We ran optB88-vdW//rev-vdW-DF2 on the reaction of adsorbed NH3 with adsorbed Br to give adsorbed NH2 and adsorbed HBr on Mo(110) pre-covered with 6.2 Br atoms per nm² (simulation cell of 1.12 nm² in the surface plane) (remark: the same calculation in rev-vdW-DF2 missed its lab check on clean surfaces' barriers; the barrier may be too high, as the path starts above the reactants' lowest state) and found that its reaction barrier referenced to the separately adsorbed reactants is 2.22 eV and its activation barrier for the back reaction starting from separately adsorbed products is 0.60 eV.

When the CH2CH* + O* → C2H2* + OH* step on the (111) surface of Cu is calculated with r2SCAN+rVV10//rev-vdW-DF2 (remark: the same calculation in rev-vdW-DF2 missed its lab check), the reaction barrier referenced to the separately adsorbed reactants is 0.92 eV.